{"formula": "BaPtSi3", "sg": "I4mm, #107", "case": "(100) surface, 6.6 Å film", "xc": "r2SCAN meta-GGA", "work function φ [eV]": 3.68}
{"formula": "RbAuI3", "sg": "C2/m, #12", "xc": "r2SCAN meta-GGA", "minimum interatomic distance [Å]": 2.595}
{"formula": "O3-type NaCrS2", "sg": "R-3m, #166", "xc": "r2SCAN meta-GGA", "maximum spin magnetic moment on a single atom [μ_B]": 2.818, "lab value": "ordered moment 2.48 μB (for Cr, powder neutron diffraction)"}
{"formula": "TaWSi2C4", "sg": "P3m1, #156", "xc": "r2SCAN meta-GGA", "mean density of states in a window of roughly ±0.4 eV centred on EF [states/eV per atom]": 0.343}
{"formula": "Na2BrF", "sg": "P4/mmm, #123", "case": "(110) surface, 14.0 Å film", "xc": "rSCAN", "E_vac − E_VBM [eV]": 6.87}
{"formula": "4H-Ge", "case": "(0001) surface, 13.3 Å film, hydrogen-capped", "xc": "DFT (PBEsol)", "electron affinity [eV]": 4.04}
{"formula": "clinopyroxene MgGeO3", "case": "(001) surface, 7.7 Å film", "xc": "vdW-DF", "E_vac − E_VBM [eV]": 6.36}
{"formula": "Cs5AgSe3", "sg": "P-62m, #189", "xc": "PET-OMAD-S+D3(BJ) (machine-learned potential)", "atomic volume [Å3/atom]": 38.9}
{"formula": "SC16 GaAs", "case": "(001) surface, 3.5 Å film", "xc": "DFT (PBE)", "E_vac − E_VBM [eV]": 5.49, "lab value": "GaAs (F-43m): ionisation energy 5.68 eV ((001) face, 4x6 reconstruction, work function plus Fermi level position)"}
{"formula": "GeAlAsSe", "sg": "P4/mmm, #123", "case": "(110) surface, 10.9 Å film", "xc": "rVV10", "remark": "doubtful: it includes the strain energy of another functional's geometry", "surface energy [J m-2]": 0.39}
{"formula": "LuScSi2O7", "sg": "C2", "case": "Cl substituting for O (site 4 of 4), 1 in 21", "xc": "PBEsol0", "theoretical width of the largest electronic gap close to EF [eV]": 5.501, "theoretical gap between the highest occupied and lowest unoccupied levels [eV]": 1.342, "net magnetic moment of the simulation cell (spin only) [μ_B]": 1, "maximum spin magnetic moment on a single atom [μ_B]": 0.512}
{"formula": "WMoS4", "case": "sheet", "xc": "r2SCAN meta-GGA", "electron affinity [eV]": 4.05}